According to PBEsol, SnPb$_{4}$S$_{2}$Te$_{3}$ (space group I4mm) (+0.8% biaxial strain in the (001) plane) has a strain energy of 1.487 meV per atom and an average in-plane normal stress (+ tensile, − compressive) of 1.001 GPa.

At the PBEsol level, ZnSnO3 (space group R32) (remark: without LO-TO splitting) shows a highest phonon wavenumber at q = 0 (without LO–TO splitting) of 644 1/cm.

At the PBEsol level, MgIr$_{2}$Pb$_{2}$ (space group Pmmn) shows a cell volume per atom of 20.1 Å³/atom.

According to r2SCAN, MgGaF$_{5}$ (space group C2/c) has a theoretical band-gap energy of 6.27 eV.

According to PBEsol, Ca$_{4}$Ti$_{3}$O$_{10}$ (space group I4/mmm) (at 20 GPa) has a cell volume per atom of 10.7 Å³/atom.

According to HSE06, KLiZnS2 (space group I-4m2) has a cell volume per atom of 20.9 Å³/atom.

At the HSE06 level, GeSb$_{6}$S$_{10}$ (space group R$\bar{3}$m) (+3% biaxial strain in the (0001) plane) shows a theoretical direct band gap of 0.757 eV.

At the MACE-MPA-0 (machine-learned potential) level, Au$_{5}$Ge (space group R32) shows a bulk modulus of 117 GPa.